DFT results

- electron capture by gaseous Sn(OAc)2 with loss of OAc and rearrangement of the resulting Sn(OAc)⁻ ion: PBE0-D3(BJ)//ωB97X-D3(BJ) (remark: not checked against measurements) thermodynamic threshold energy at 0 K 3.12 eV
- gas-phase dissociative electron attachment e⁻ + Y(OMe)3 → Y(OMe)2 + OCH3⁻: PBE0-D3(BJ)//ωB97X-D3(BJ) (remark: not checked against measurements) thermodynamic threshold energy at 0 K 3.10 eV
- dissociative ionization of gaseous IO by electron impact to form O⁺ + I + 2 e⁻: ωB97M-V//ωB97X-D3(BJ) (remark: not checked against measurements) thermodynamic threshold energy at 0 K 15.94 eV
- dissociative electron ionisation of an isolated HfCl3I molecule into HfCl2I⁺, atomic chlorine and 2 outgoing electrons: r2SCAN-D4//ωB97X-D3(BJ) (remark: not checked against measurements) thermodynamic threshold energy at 0 K 12.84 eV
- gas-phase dissociative ionization e⁻ + GaMe2Cl → GaMe2 + Cl⁺ + 2 e⁻: ωB97M-V//ωB97X-D3(BJ) (remark: not checked against measurements) thermodynamic threshold energy at 0 K 17.70 eV
- the gas-phase dissociative ionization e⁻ + BeS → Be⁺ + S + 2 e⁻: ωB97M-V//ωB97X-D3(BJ) (remark: not checked against measurements) thermodynamic threshold energy at 0 K 12.34 eV
- gas-phase ion-pair formation e⁻ + O2 → O⁺ + O⁻ + e⁻, parent molecule: oxygen: B2GP-PLYP-D3(BJ)//ωB97X-D3(BJ) (remark: not checked against measurements) thermodynamic threshold energy at 0 K 17.32 eV
- gas-phase dissociative electron attachment e⁻ + nPrCHO → CH3CH2CHCHO⁻ + H, parent molecule: butanal: ωB97M-V//ωB97X-D3(BJ) (remark: not checked against measurements) thermodynamic threshold energy at 0 K 2.16 eV
- gas-phase ion-pair formation e⁻ + Ir(hfac)(C2H4) → Ir(hfac)⁻ + C2H4⁺ + e⁻, hfac: hexafluoroacetylacetonato: B2GP-PLYP-D3(BJ)//ωB97X-D3(BJ) (remark: not checked against measurements) thermodynamic threshold energy at 0 K 11.36 eV
- gas-phase ion-pair formation e⁻ + AlCl(NMe3) → AlCl⁻ + NMe3⁺ + e⁻: B2GP-PLYP-D3(BJ)//ωB97X-D3(BJ) (remark: not checked against measurements) thermodynamic threshold energy at 0 K 8.25 eV
- Br⁺ fragment ion production via e⁻ + SiBr4 → SiBr3 + Br⁺ + 2e⁻ in the gas phase: B2GP-PLYP-D3(BJ)//ωB97X-D3(BJ) (remark: not checked against measurements) thermodynamic threshold energy at 0 K 15.38 eV
- the gas-phase ion-pair formation e⁻ + RuI(CO)3 → Ru(CO)3⁺ + I⁻ + e⁻: r2SCAN-D4//ωB97X-D3(BJ) (remark: not checked against measurements) thermodynamic threshold energy at 0 K 7.16 eV
- gas-phase ion-pair formation e⁻ + SiH3(OEt) → SiH3⁻ + OEt⁺ (rearranged) + e⁻: B2GP-PLYP-D3(BJ)//ωB97X-D3(BJ) (remark: not checked against measurements) thermodynamic threshold energy at 0 K 9.74 eV
- dissociative electron attachment to gas-phase Ti(OH) giving Ti⁻ + OH: PBE0-D3(BJ)//ωB97X-D3(BJ) (remark: not checked against measurements; a ground state's spin is unsure) thermodynamic threshold energy at 0 K 4.31 eV
- the gas-phase dissociative ionization e⁻ + PO2Cl → PO2 + Cl⁺ + 2 e⁻: PBE0-D3(BJ)//ωB97X-D3(BJ) (remark: not checked against measurements) thermodynamic threshold energy at 0 K 16.45 eV
- the gas-phase dissociative ionization e⁻ + SnF2Cl2 → SnFCl2⁺ + F + 2 e⁻: PBE0-D3(BJ)//ωB97X-D3(BJ) (remark: not checked against measurements) thermodynamic threshold energy at 0 K 13.49 eV